First-principles data

## gas-phase reaction Fe(acac)2 → Fe(acac) + acac, acac: acetylacetonato
PBE0-D3(BJ) results
remark: not checked against measurements; a ground state's spin is unsure
reaction enthalpy for bond cleavage at 298 K: 486.5 kJ/mol
reaction entropy at 298 K and 1 bar: 209 J/(mol K)

## the gas-phase reaction TiMe(OMe)3 → Ti(OMe)3 + Me
ωB97M-V//PBE0-D3(BJ) results
reaction enthalpy for bond cleavage at 298 K: 231.8 kJ/mol
reaction Gibbs free energy at 298 K and 1 bar: 175 kJ/mol
reaction Gibbs free energy at 500 K and 1 bar: 136 kJ/mol
reaction Gibbs free energy at 700 K and 1 bar: 97 kJ/mol

## gas-phase reaction SiCl3(OH) → SiCl2(OH) + Cl
ωB97M(2)//PBE0-D3(BJ) results
reaction enthalpy for bond cleavage at 298 K: 469.8 kJ/mol

## gas-phase reaction WF5(hmds) → WF5 + hmds, hmds: bis(trimethylsilyl)amido
r2SCAN-D4//PBE0-D3(BJ) results
remark: not checked against measurements
reaction enthalpy for bond cleavage at 298 K: 362.3 kJ/mol

## the gas-phase reaction OsCp2 → OsCp + Cp
PBE0-D3(BJ) results
remark: not checked against measurements
reaction enthalpy for bond cleavage at 298 K: 644.0 kJ/mol
reaction entropy at 298 K and 1 bar: 240 J/(mol K)

## gas-phase reaction V(SH)4 → V(SH)3 + SH
ωB97M(2)//PBE0-D3(BJ) results
remark: not checked against measurements
reaction enthalpy for bond cleavage at 298 K: 288.5 kJ/mol

## the gas-phase reaction Pt(CO)3(PF3) → Pt(CO)3 + PF3
ωB97M-V//PBE0-D3(BJ) results
remark: not checked against measurements
reaction enthalpy for bond cleavage at 298 K: 75.1 kJ/mol
reaction Gibbs free energy at 298 K and 1 bar: 25 kJ/mol
reaction Gibbs free energy at 500 K and 1 bar: -11 kJ/mol
reaction Gibbs free energy at 700 K and 1 bar: -46 kJ/mol

## gas-phase reaction ZnCl → Zn + Cl
r2SCAN-D4//PBE0-D3(BJ) results
reaction enthalpy for bond cleavage at 298 K: 233.6 kJ/mol

## gas-phase reaction Zr(CF3)Cl3 → ZrCl3 + CF3
CCSD(T)//PBE0-D3(BJ) results
remark: not checked against measurements
reaction enthalpy for bond cleavage at 298 K: 267.7 kJ/mol

## the gas-phase reaction TaCl4(NEt2) → TaCl4 + NEt2
PBE0-D3(BJ) results
remark: not checked against measurements
reaction enthalpy for bond cleavage at 298 K: 300.1 kJ/mol
reaction entropy at 298 K and 1 bar: 198 J/(mol K)

## the gas-phase reaction Ca(tfac)2 → Ca(tfac) + tfac, tfac: trifluoroacetylacetonato
CCSD(T)//PBE0-D3(BJ) results
remark: not checked against measurements
reaction enthalpy for bond cleavage at 298 K: 533.3 kJ/mol

## the gas-phase reaction AuMe3(PEt3) → AuMe3 + PEt3
CCSD(T)//PBE0-D3(BJ) results
reaction enthalpy for bond cleavage at 298 K: 182.0 kJ/mol

## gas-phase reaction YCp2(NHMe) → YCp2 + NHMe
PBE0-D3(BJ) results
remark: not checked against measurements
reaction enthalpy for bond cleavage at 298 K: 371.3 kJ/mol
reaction entropy at 298 K and 1 bar: 184 J/(mol K)

## gas-phase reaction ScCp2(iBu) → ScCp2 + iBu
ωB97M(2)//PBE0-D3(BJ) results
remark: not checked against measurements
reaction enthalpy for bond cleavage at 298 K: 265.5 kJ/mol

## the gas-phase reaction Al(SiH3)Cl2 → Al(SiH3)Cl + Cl
CCSD(T)//PBE0-D3(BJ) results
remark: not checked against measurements
reaction enthalpy for bond cleavage at 298 K: 483.2 kJ/mol

## gas-phase reaction TiCl3(acac) → TiCl2(acac) + Cl, acac: acetylacetonato
PBE0-D3(BJ) results
reaction enthalpy for bond cleavage at 298 K: 288.0 kJ/mol
reaction entropy at 298 K and 1 bar: 134 J/(mol K)